{"formula": "4H-SiC (P63mc) with Al on 2.78% of the C sites (1.3×10²¹ cm⁻³)", "case": "periodic array of neutral dopants, site beside 4 Si (quasi-cubic), at the undoped r2SCAN lattice, site symmetry 3m, no spin-orbit coupling", "xc": "TASK on r2SCAN geometries", "remark": "not checked against measurements; another form is close in energy, and other methods may prefer it", "shift due to doping of the lowest-lying minority-spin state of the split conduction band minimum (CBM) [eV]": 0.063, "minority-spin CB edge spectral weight in the lowest split component [%]": 72, "shift of the second-lowest minority-spin CBM-derived level upon doping [eV]": 0.218, "spectral weight of the second-lowest CBM-derived level (minority spin) [%]": 22}
{"formula": "Sn-substituted GaAs (F-43m, 3.7% Sn occupancy on the Ga site, 8.1×10²⁰ cm⁻³)", "case": "periodic array of neutral dopants, at the undoped r2SCAN lattice, no spin-orbit coupling", "xc": "TASK on r2SCAN geometries", "remark": "not checked against measurements", "conduction band edge shift ΔE_c on doping (lowest split level) [eV]": -0.130, "spectral weight of the lowest CBM-derived level [%]": 80, "change in energy on doping of the second-lowest level arising from the conduction band edge splitting [eV]": 0.169, "spectral weight of the first excited sublevel of the split conduction band minimum (CBM) [%]": 19}
{"formula": "bulk ZnO (P63mc) in which tin occupies 6.25% of the zinc positions (impurity density 2.6×10²¹ cm⁻³)", "case": "periodic array of neutral dopants, at the undoped r2SCAN lattice, no spin-orbit coupling", "xc": "LAK on r2SCAN geometries", "remark": "not checked against measurements; the conduction band edge is ill-defined", "conduction band edge shift ΔE_c on doping (lowest split level) [eV]": -0.983, "spectral weight of the lowest CBM-derived level [%]": 65, "change in energy on doping of the second-lowest level arising from the conduction band edge splitting [eV]": 1.332, "spectral weight of the first excited sublevel of the split conduction band minimum (CBM) [%]": 30}
{"formula": "4H polytype of SiC (P6₃mc) with indium substituted for 2.78% of its silicon atoms (1.3×10²¹ dopants per cm³)", "case": "periodic array of neutral dopants, site beside 4 C (hexagonal), at the undoped r2SCAN lattice, site symmetry 3m, no spin-orbit coupling", "xc": "HSE06 on r2SCAN geometries", "remark": "not checked against measurements; another form is close in energy, and other methods may prefer it; its carriers are neither clearly free nor bound", "shift due to doping of the lowest-lying minority-spin state of the split conduction band minimum (CBM) [eV]": 0.053, "minority-spin CB edge spectral weight in the lowest split component [%]": 81, "shift of the second-lowest minority-spin CBM-derived level upon doping [eV]": 0.248, "spectral weight of the second-lowest CBM-derived level (minority spin) [%]": 16}
{"formula": "Sb-doped InGaZnO4 (R3m, 6.25% of In sites, 7.7×10²⁰ cm⁻³)", "case": "crystal with Ga and Zn in separate layers, periodic array of neutral dopants, at the undoped r2SCAN lattice, no spin-orbit coupling", "xc": "LAK on r2SCAN geometries", "remark": "not checked against measurements; the conduction band edge is ill-defined", "conduction band edge shift ΔE_c on doping (lowest split level) [eV]": -0.644, "spectral weight of the lowest CBM-derived level [%]": 50, "change in energy on doping of the second-lowest level arising from the conduction band edge splitting [eV]": 0.516, "spectral weight of the first excited sublevel of the split conduction band minimum (CBM) [%]": 49}
{"formula": "4H polytype of SiC (P6₃mc) with indium substituted for 2.08% of its carbon atoms (1.0×10²¹ dopants per cm³)", "case": "periodic array of neutral dopants, site beside 4 Si (hexagonal), at the undoped r2SCAN lattice, site symmetry 3m, no spin-orbit coupling", "xc": "TASK on r2SCAN geometries", "remark": "not checked against measurements; another form is close in energy, and other methods may prefer it", "shift due to doping of the lowest-lying minority-spin state of the split conduction band minimum (CBM) [eV]": -0.198, "minority-spin CB edge spectral weight in the lowest split component [%]": 23, "shift of the second-lowest minority-spin CBM-derived level upon doping [eV]": 0.093, "spectral weight of the second-lowest CBM-derived level (minority spin) [%]": 68}
{"formula": "4H polytype of SiC (P6₃mc) with nitrogen substituted for 2.78% of its silicon atoms (1.3×10²¹ dopants per cm³)", "case": "periodic array of neutral dopants, site beside 4 C (quasi-cubic), at the undoped r2SCAN lattice, site symmetry m, no spin-orbit coupling", "xc": "r2SCAN meta-GGA", "remark": "not checked against measurements; another form is close in energy, and other methods may prefer it; the conduction band edge is ill-defined", "shift due to doping of the lowest-lying minority-spin state of the split conduction band minimum (CBM) [eV]": -0.386, "minority-spin CB edge spectral weight in the lowest split component [%]": 27, "shift of the second-lowest minority-spin CBM-derived level upon doping [eV]": -0.003, "spectral weight of the second-lowest CBM-derived level (minority spin) [%]": 24, "shift on doping of the third-lowest level into which the conduction band edge splits (minority spin) [eV]": 0.261, "spectral weight of the third-lowest level into which the conduction band edge splits (minority spin) [%]": 47}
{"formula": "4H polytype of SiC (P6₃mc) with tellurium substituted for 6.25% of its silicon atoms (3.0×10²¹ dopants per cm³)", "case": "periodic array of neutral dopants, site beside 4 C (quasi-cubic), at the undoped r2SCAN lattice, site symmetry m, no spin-orbit coupling", "xc": "LAK on r2SCAN geometries", "remark": "not checked against measurements; its carriers are neither clearly free nor bound; the conduction band edge is ill-defined", "conduction band edge shift ΔE_c on doping (lowest split level) [eV]": -1.776, "spectral weight of the lowest CBM-derived level [%]": 14, "change in energy on doping of the second-lowest level arising from the conduction band edge splitting [eV]": -0.223, "spectral weight of the first excited sublevel of the split conduction band minimum (CBM) [%]": 32, "shift of the third-lowest component of the split CBM relative to the undoped CBM [eV]": -0.078, "spectral weight of the third-lowest level into which the conduction band edge splits [%]": 17}
{"formula": "Ge-substituted InAs (F-43m, 1.56% Ge occupancy on the In site, 2.8×10²⁰ cm⁻³)", "case": "periodic array of neutral dopants, at the undoped r2SCAN+rVV10 lattice, no spin-orbit coupling", "xc": "TASK on r2SCAN geometries", "remark": "not checked against measurements", "conduction band edge shift ΔE_c on doping (lowest split level) [eV]": -0.125, "spectral weight of the lowest CBM-derived level [%]": 90, "change in energy on doping of the second-lowest level arising from the conduction band edge splitting [eV]": 0.658, "spectral weight of the first excited sublevel of the split conduction band minimum (CBM) [%]": 9}
{"formula": "3C-SiC (F-43m) with Ga on 1.56% of the C sites (7.6×10²⁰ cm⁻³)", "case": "periodic array of neutral dopants, at the undoped r2SCAN lattice, no spin-orbit coupling", "xc": "TASK on r2SCAN geometries", "remark": "not checked against measurements", "shift due to doping of the lowest-lying minority-spin state of the split conduction band minimum (CBM) [eV]": -0.078, "minority-spin CB edge spectral weight in the lowest split component [%]": 32, "shift of the second-lowest minority-spin CBM-derived level upon doping [eV]": 0.064, "spectral weight of the second-lowest CBM-derived level (minority spin) [%]": 66}
{"formula": "heavily carbon-doped InAs (F-43m, 1.1×10²¹ dopant atoms/cm³ on 6.25% of the indium sites)", "case": "periodic array of neutral dopants, at the undoped r2SCAN+rVV10 lattice, no spin-orbit coupling", "xc": "HSE06 on r2SCAN geometries", "remark": "not checked against measurements; its carriers are neither clearly free nor bound; the conduction band edge is ill-defined", "conduction band edge shift ΔE_c on doping (lowest split level) [eV]": -0.669, "spectral weight of the lowest CBM-derived level [%]": 72, "change in energy on doping of the second-lowest level arising from the conduction band edge splitting [eV]": 1.565, "spectral weight of the first excited sublevel of the split conduction band minimum (CBM) [%]": 24}
{"formula": "hexagonal SiC (4H, P6₃mc) containing 7.6×10²⁰ Sb atoms/cm³ in place of 1.56% of the C atoms", "case": "periodic array of neutral dopants, site beside 4 Si (hexagonal), at the undoped r2SCAN lattice, site symmetry 3m, no spin-orbit coupling", "xc": "LAK on r2SCAN geometries", "remark": "not checked against measurements; another form is close in energy, and other methods may prefer it", "conduction band edge shift ΔE_c on doping (lowest split level) [eV]": -0.465, "spectral weight of the lowest CBM-derived level [%]": 23, "change in energy on doping of the second-lowest level arising from the conduction band edge splitting [eV]": -0.102, "spectral weight of the first excited sublevel of the split conduction band minimum (CBM) [%]": 8, "shift of the third-lowest component of the split CBM relative to the undoped CBM [eV]": 0.000, "spectral weight of the third-lowest level into which the conduction band edge splits [%]": 65}
{"formula": "heavily arsenic-doped 3C-SiC (F-43m, doping concentration 1.5×10²¹ cm⁻³, 3.12% C-site substitution)", "case": "periodic array of neutral dopants, at the undoped r2SCAN lattice, no spin-orbit coupling", "xc": "LAK on r2SCAN geometries", "remark": "not checked against measurements", "conduction band edge shift ΔE_c on doping (lowest split level) [eV]": -0.491, "spectral weight of the lowest CBM-derived level [%]": 32, "change in energy on doping of the second-lowest level arising from the conduction band edge splitting [eV]": 0.009, "spectral weight of the first excited sublevel of the split conduction band minimum (CBM) [%]": 66}
{"formula": "C-substituted InAs (F-43m, 1.56% C occupancy on the In site, 2.8×10²⁰ cm⁻³)", "case": "periodic array of neutral dopants, at the undoped r2SCAN+rVV10 lattice, no spin-orbit coupling", "xc": "r2SCAN meta-GGA", "remark": "not checked against measurements; its carriers are neither clearly free nor bound; the conduction band edge is ill-defined", "conduction band edge shift ΔE_c on doping (lowest split level) [eV]": -0.284, "spectral weight of the lowest CBM-derived level [%]": 70, "change in energy on doping of the second-lowest level arising from the conduction band edge splitting [eV]": 0.554, "spectral weight of the first excited sublevel of the split conduction band minimum (CBM) [%]": 27}
{"formula": "heavily niobium-doped β-Ga2O3 (C2/m) with dopants occupying 8.33% of the gallium sites (3.2×10²¹ atoms/cm³)", "case": "periodic array of neutral dopants, site beside 6 O, at the undoped r2SCAN lattice, site symmetry m, no spin-orbit coupling", "xc": "LAK on r2SCAN geometries", "remark": "not checked against measurements; dopant states pin the Fermi level, so the carrier count is an estimate", "doping-induced shift of the lowest majority-spin CBM sublevel [eV]": -0.043, "percentage spectral weight in the lowest-lying majority-spin level of the split conduction band bottom [%]": 23, "energy shift upon doping of the second-lowest majority-spin level of the split conduction band minimum [eV]": 0.293, "spectral weight of the second-lowest level into which the conduction band edge splits (majority spin) [%]": 69}
{"formula": "Ge (Fd-3m) doped with 1.56 at.% substitutional Al (6.8×10²⁰ cm⁻³)", "case": "periodic array of neutral dopants, at the undoped r2SCAN lattice, no spin-orbit coupling, conduction band edge taken at L", "xc": "LAK on r2SCAN geometries", "remark": "not checked against measurements", "conduction band edge shift ΔE_c on doping (lowest split level) [eV]": 0.035, "spectral weight of the lowest CBM-derived level [%]": 84, "change in energy on doping of the second-lowest level arising from the conduction band edge splitting [eV]": 0.254, "spectral weight of the first excited sublevel of the split conduction band minimum (CBM) [%]": 12}
{"formula": "4H polytype of SiC (P6₃mc) with arsenic substituted for 2.08% of its silicon atoms (1.0×10²¹ dopants per cm³)", "case": "periodic array of neutral dopants, site beside 4 C (quasi-cubic), at the undoped r2SCAN lattice, site symmetry 3m, no spin-orbit coupling", "xc": "r2SCAN meta-GGA", "remark": "not checked against measurements; another form is close in energy, and other methods may prefer it", "conduction band edge shift ΔE_c on doping (lowest split level) [eV]": -0.115, "spectral weight of the lowest CBM-derived level [%]": 23, "change in energy on doping of the second-lowest level arising from the conduction band edge splitting [eV]": -0.045, "spectral weight of the first excited sublevel of the split conduction band minimum (CBM) [%]": 74}
{"formula": "Cl-doped 2H-WS2 (P63/mmc) with 2.08% of S sites substituted (7.7×10²⁰ cm⁻³)", "case": "bulk layered crystal, periodic array of neutral dopants, at the undoped r2SCAN+rVV10 lattice, no spin-orbit coupling", "xc": "r2SCAN on r2SCAN+rVV10 geometries", "remark": "not checked against measurements", "conduction band edge shift ΔE_c on doping (lowest split level) [eV]": -0.188, "spectral weight of the lowest CBM-derived level [%]": 28, "change in energy on doping of the second-lowest level arising from the conduction band edge splitting [eV]": -0.091, "spectral weight of the first excited sublevel of the split conduction band minimum (CBM) [%]": 14, "shift of the third-lowest component of the split CBM relative to the undoped CBM [eV]": -0.038, "spectral weight of the third-lowest level into which the conduction band edge splits [%]": 27}
{"formula": "Si (Fd-3m) doped with 1.56 at.% substitutional Bi (7.7×10²⁰ cm⁻³)", "case": "periodic array of neutral dopants, at the undoped r2SCAN lattice, no spin-orbit coupling", "xc": "LAK on r2SCAN geometries", "remark": "not checked against measurements", "conduction band edge shift ΔE_c on doping (lowest split level) [eV]": -0.094, "spectral weight of the lowest CBM-derived level [%]": 85, "change in energy on doping of the second-lowest level arising from the conduction band edge splitting [eV]": 0.068, "spectral weight of the first excited sublevel of the split conduction band minimum (CBM) [%]": 9}
{"formula": "Si (Fd-3m) doped with 1.56 at.% substitutional Te (7.7×10²⁰ cm⁻³)", "case": "periodic array of neutral dopants, at the undoped r2SCAN lattice, no spin-orbit coupling", "xc": "r2SCAN meta-GGA", "remark": "not checked against measurements", "conduction band edge shift ΔE_c on doping (lowest split level) [eV]": -0.172, "spectral weight of the lowest CBM-derived level [%]": 83, "change in energy on doping of the second-lowest level arising from the conduction band edge splitting [eV]": 0.340, "spectral weight of the first excited sublevel of the split conduction band minimum (CBM) [%]": 9}
{"formula": "O-substituted InAs (F-43m, 3.12% O occupancy on the As site, 5.6×10²⁰ cm⁻³)", "case": "periodic array of neutral dopants, at the undoped r2SCAN+rVV10 lattice, no spin-orbit coupling", "xc": "TASK on r2SCAN geometries", "remark": "not checked against measurements; its carriers are neither clearly free nor bound; the conduction band edge is ill-defined", "conduction band edge shift ΔE_c on doping (lowest split level) [eV]": -0.607, "spectral weight of the lowest CBM-derived level [%]": 65, "change in energy on doping of the second-lowest level arising from the conduction band edge splitting [eV]": 0.704, "spectral weight of the first excited sublevel of the split conduction band minimum (CBM) [%]": 27}
{"formula": "2H-MoSe2 (P63/mmc) with Nb on 12.5% of the Mo sites (2.0×10²¹ cm⁻³)", "case": "bulk layered crystal, periodic array of neutral dopants, at the undoped r2SCAN+rVV10 lattice, no spin-orbit coupling", "xc": "HSE06 on r2SCAN+rVV10 geometries", "remark": "not checked against measurements", "shift due to doping of the lowest-lying minority-spin state of the split conduction band minimum (CBM) [eV]": 0.086, "minority-spin CB edge spectral weight in the lowest split component [%]": 82, "shift of the second-lowest minority-spin CBM-derived level upon doping [eV]": 0.211, "spectral weight of the second-lowest CBM-derived level (minority spin) [%]": 12}
{"formula": "4H polytype of SiC (P6₃mc) with boron substituted for 2.08% of its carbon atoms (1.0×10²¹ dopants per cm³)", "case": "periodic array of neutral dopants, site beside 4 Si (quasi-cubic), at the undoped r2SCAN lattice, site symmetry 3m, no spin-orbit coupling", "xc": "HSE06 on r2SCAN geometries", "remark": "not checked against measurements; another form is close in energy, and other methods may prefer it; its carriers are neither clearly free nor bound", "shift due to doping of the lowest-lying minority-spin state of the split conduction band minimum (CBM) [eV]": 0.027, "minority-spin CB edge spectral weight in the lowest split component [%]": 65, "shift of the second-lowest minority-spin CBM-derived level upon doping [eV]": 0.124, "spectral weight of the second-lowest CBM-derived level (minority spin) [%]": 22, "shift on doping of the third-lowest level into which the conduction band edge splits (minority spin) [eV]": 0.186, "spectral weight of the third-lowest level into which the conduction band edge splits (minority spin) [%]": 12}
{"formula": "hexagonal SiC (4H, P6₃mc) containing 3.8×10²⁰ As atoms/cm³ in place of 0.781% of the C atoms", "case": "periodic array of neutral dopants, site beside 4 Si (hexagonal), at the undoped r2SCAN lattice, site symmetry 3m, no spin-orbit coupling", "xc": "r2SCAN meta-GGA", "remark": "not checked against measurements; another form is close in energy, and other methods may prefer it", "conduction band edge shift ΔE_c on doping (lowest split level) [eV]": -0.166, "spectral weight of the lowest CBM-derived level [%]": 26, "change in energy on doping of the second-lowest level arising from the conduction band edge splitting [eV]": -0.006, "spectral weight of the first excited sublevel of the split conduction band minimum (CBM) [%]": 71}
{"formula": "Ge (Fd-3m) doped with 1.56 at.% substitutional As (6.8×10²⁰ cm⁻³)", "case": "periodic array of neutral dopants, at the undoped r2SCAN lattice, no spin-orbit coupling, conduction band edge taken at L", "xc": "r2SCAN meta-GGA", "remark": "not checked against measurements", "conduction band edge shift ΔE_c on doping (lowest split level) [eV]": -0.347, "spectral weight of the lowest CBM-derived level [%]": 14, "change in energy on doping of the second-lowest level arising from the conduction band edge splitting [eV]": -0.041, "spectral weight of the first excited sublevel of the split conduction band minimum (CBM) [%]": 84}
{"formula": "4H-SiC (P63mc) with P on 1.56% of the Si sites (7.6×10²⁰ cm⁻³)", "case": "periodic array of neutral dopants, site beside 4 C (quasi-cubic), at the undoped r2SCAN lattice, site symmetry 3m, no spin-orbit coupling", "xc": "HSE06 on r2SCAN geometries", "remark": "not checked against measurements; another form is close in energy, and other methods may prefer it", "conduction band edge shift ΔE_c on doping (lowest split level) [eV]": -0.088, "spectral weight of the lowest CBM-derived level [%]": 33, "change in energy on doping of the second-lowest level arising from the conduction band edge splitting [eV]": -0.039, "spectral weight of the first excited sublevel of the split conduction band minimum (CBM) [%]": 64}
{"formula": "2H-MoSe2 (space group P63/mmc) doped with 2.0×10²¹ cm⁻³ phosphorus occupying 6.25% of the selenium sites", "case": "bulk layered crystal, periodic array of neutral dopants, at the undoped r2SCAN+rVV10 lattice, no spin-orbit coupling", "xc": "TASK on r2SCAN+rVV10 geometries", "remark": "not checked against measurements; its carriers are neither clearly free nor bound", "conduction band edge shift ΔE_c on doping (lowest split level) [eV]": 0.045, "spectral weight of the lowest CBM-derived level [%]": 74, "change in energy on doping of the second-lowest level arising from the conduction band edge splitting [eV]": 0.102, "spectral weight of the first excited sublevel of the split conduction band minimum (CBM) [%]": 14}
{"formula": "Si3Ge (space group P-4m2) in which Te replaces 6.25% of the Ge atoms (7.5×10²⁰ cm⁻³)", "case": "ordered alloy, periodic array of neutral dopants, at the undoped r2SCAN lattice, no spin-orbit coupling", "xc": "HSE06 on r2SCAN geometries", "remark": "not checked against measurements", "conduction band edge shift ΔE_c on doping (lowest split level) [eV]": -0.416, "spectral weight of the lowest CBM-derived level [%]": 79, "change in energy on doping of the second-lowest level arising from the conduction band edge splitting [eV]": 0.205, "spectral weight of the first excited sublevel of the split conduction band minimum (CBM) [%]": 16}
{"formula": "Si3Ge (space group P-4m2) in which Bi replaces 6.25% of the Ge atoms (7.5×10²⁰ cm⁻³)", "case": "ordered alloy, periodic array of neutral dopants, at the undoped r2SCAN lattice, no spin-orbit coupling", "xc": "LAK on r2SCAN geometries", "remark": "not checked against measurements", "conduction band edge shift ΔE_c on doping (lowest split level) [eV]": -0.223, "spectral weight of the lowest CBM-derived level [%]": 85, "change in energy on doping of the second-lowest level arising from the conduction band edge splitting [eV]": 0.244, "spectral weight of the first excited sublevel of the split conduction band minimum (CBM) [%]": 11}
{"formula": "Ge (Fd-3m) doped with 0.781 at.% substitutional As (3.4×10²⁰ cm⁻³)", "case": "periodic array of neutral dopants, at the undoped r2SCAN lattice, no spin-orbit coupling, conduction band edge taken at L", "xc": "LAK on r2SCAN geometries", "remark": "not checked against measurements", "conduction band edge shift ΔE_c on doping (lowest split level) [eV]": -0.250, "spectral weight of the lowest CBM-derived level [%]": 14, "change in energy on doping of the second-lowest level arising from the conduction band edge splitting [eV]": -0.021, "spectral weight of the first excited sublevel of the split conduction band minimum (CBM) [%]": 81}
{"formula": "InGaZnO4 (R3m) with Sb on 11.1% of the In sites (1.4×10²¹ cm⁻³)", "case": "crystal with Ga and Zn in separate layers, periodic array of neutral dopants, at the undoped r2SCAN lattice, no spin-orbit coupling", "xc": "HSE06 on r2SCAN geometries", "remark": "not checked against measurements; the conduction band edge is ill-defined", "conduction band edge shift ΔE_c on doping (lowest split level) [eV]": -1.284, "spectral weight of the lowest CBM-derived level [%]": 43, "change in energy on doping of the second-lowest level arising from the conduction band edge splitting [eV]": 0.665, "spectral weight of the first excited sublevel of the split conduction band minimum (CBM) [%]": 56}
{"formula": "4H polytype of SiC (P6₃mc) with tellurium substituted for 2.08% of its silicon atoms (1.0×10²¹ dopants per cm³)", "case": "periodic array of neutral dopants, site beside 4 C (hexagonal), at the undoped r2SCAN lattice, site symmetry 3m, no spin-orbit coupling", "xc": "r2SCAN meta-GGA", "remark": "not checked against measurements; another form is close in energy, and other methods may prefer it; the conduction band edge is ill-defined", "conduction band edge shift ΔE_c on doping (lowest split level) [eV]": -1.088, "spectral weight of the lowest CBM-derived level [%]": 11, "change in energy on doping of the second-lowest level arising from the conduction band edge splitting [eV]": -0.055, "spectral weight of the first excited sublevel of the split conduction band minimum (CBM) [%]": 64, "shift of the third-lowest component of the split CBM relative to the undoped CBM [eV]": 0.039, "spectral weight of the third-lowest level into which the conduction band edge splits [%]": 18}